Simulation summary

crystal  space group  system  theory  WF [eV]
BiIn$_{3}$Te$_{2}$  I4/mmm, No. 139  (110) surface plane  r2SCAN+rVV10  4.35
CuSbS  Pnma, No. 62  (201) surface plane  r²SCAN  4.62
Ca$_{2}$Pd$_{5}$P$_{2}$  P4/mmm, No. 123  (102) surface plane  r²SCAN  3.84
LaCu2Ge2  I4/mmm  (103) surface  r²SCAN  3.89
Zr3Ru3Ge2B  P-62m  (10-12) surface  r²SCAN  3.76
telluropalladinite (Pd$_{9}$Te$_{4}$)  -  (001) surface plane  r²SCAN  4.68
BaSnP  P4/nmm  (111) surface  r²SCAN  3.11
MgNiIn  P6$_{3}$/mmc, No. 194  (10-12) surface plane, spin polarization neglected  r²SCAN  4.05